At the HSE12s level, BaAg$_2$Bi$_2$ (100) (space group P4/nmm) (7.4 Å thick layer) shows a theoretical band-gap energy of 0.00 eV.
At the r2SCAN meta-GGA level, the (001) surface of Li2O (space group P42/mnm) (18.4 Å film) shows a theoretical band-gap energy of 3.65 eV. Experiment gives bulk Li2O (Fm-3m) a band gap of 8.0 eV (single crystal).
According to TASK, Mg$_4$Ge$_2$SnSiN$_8$ (space group C2) has a theoretical band-gap energy of 3.78 eV.
At the HSE12 level, a nanosheet of PbClI (space group P3m1) (N = 4 layers) shows a theoretical band-gap energy of 3.51 eV.
At the DFT (PBEsol) level, MgRu$_2$Ge$_2$ (100) (space group I4/mmm) (4.2 Å thick layer) shows a theoretical band-gap energy of 0.00 eV.
According to HSE06 hybrid DFT, HfAuIn (001) (space group Cmcm) (6.8 Å thick layer) has a theoretical band-gap energy of 0.00 eV.
According to HSE03+SOC, the (100) surface of BaPt2Al2 (space group P4/nmm) (8.9 Å film) has a theoretical band-gap energy of 0.00 eV.
At the B1WC level, Sr2SI2 (space group C2/m) shows a theoretical band-gap energy of 3.98 eV.
According to HISS, NbV$_4$Pt$_5$ (110) (space group P4/mmm) (7.6 Å thick layer) has a theoretical band-gap energy of 0.00 eV.
At the BLYP+SOC level, Mg3Y2Co2 (space group Cmmm) shows a theoretical band-gap energy of 0.00 eV.
At the r2SCAN+SOC level, Au$_2$Ag$_2$SnBi (100) (space group I4mm) (8.3 Å thick layer) shows a theoretical band-gap energy of 0.00 eV.
According to HSE06+D3(BJ), ZrTiSe4 (space group C2/m) has a theoretical band-gap energy of 0.42 eV.
According to DFT-LDA, Fe$_6$AlGaB (space group P$\bar{6}$) has a theoretical band-gap energy of 0.00 eV.
At the HISS level, ilmenite NiTiO$_3$ (space group R$\bar{3}$) (remark: not the ground state) shows a theoretical band-gap energy of 4.96 eV.
According to MS-PBEl, NbTi$_2$Se$_6$ (space group C2/m) has a theoretical band-gap energy of 0.00 eV.
According to HSE12s, Ba$_2$Y$_2$Bi$_2$S (space group I4/mmm) has a theoretical band-gap energy of 0.00 eV.
At the r2SCAN meta-GGA level, ScInZnSe$_3$ (010) (space group P2$_1$/m) (5.8 Å thick layer) shows a theoretical band-gap energy of 1.35 eV.
At the evGW0@r2SCAN level, a nanosheet of 1T-VBr$_2$ (N = 2 layers) (remark: not the ground state) shows a theoretical band-gap energy of 4.92 eV.
At the MGGAC level, the (001) surface of Mg4In3 (space group Immm) (11.1 Å film) shows a theoretical band-gap energy of 0.00 eV.
At the HISS level, Cr4AgZnTe2Se6 (space group R3m) shows a theoretical band-gap energy of 0.00 eV.
At the DSH level, CaBi$_2$O$_4$ (space group C2/m) shows a theoretical band-gap energy of 3.54 eV.
According to HSE06 hybrid DFT, Ga$_3$N$_2$P (10$\bar{1}$0) (space group P31m) (5.1 Å thick layer) has a theoretical band-gap energy of 2.14 eV.
At the HSE06 hybrid DFT level, ZrPt$_7$Si$_2$ (100) (space group I4/mmm) (7.9 Å thick layer) shows a theoretical band-gap energy of 0.00 eV.
According to HSE06 hybrid DFT, K$_2$TiF$_5$ (100) (space group Immm) (4.0 Å thick layer) has a theoretical band-gap energy of 2.43 eV.